## CoNi2Hg (space group P4/mmm)
PET-OMat-S (machine-learned potential) results
lowest optical phonon frequency at Γ (imaginary shown as negative): 79.90 1/cm

## Co7Ag (space group P-6m2)
MACE-MPA-0 (machine-learned potential) results
lowest optical phonon frequency at Γ (imaginary shown as negative): 82.23 1/cm

## TiFe2Ga5 intermetallic (space group #139)
PET-OMat-S (machine-learned potential) results
lowest optical phonon frequency at Γ (imaginary shown as negative): 97.99 1/cm

## La2Ni4PdSi3 (lanthanum nickel palladium silicide) (space group #115)
SevenNet-l3i5 (machine-learned potential) results
lowest optical phonon frequency at Γ (imaginary shown as negative): 36.68 1/cm